Task: estimate the PET-OMAD-S+D3(BJ) (machine-learned potential) result for Sn5SiN8 (R-3m).
Answer: K_0 194 GPa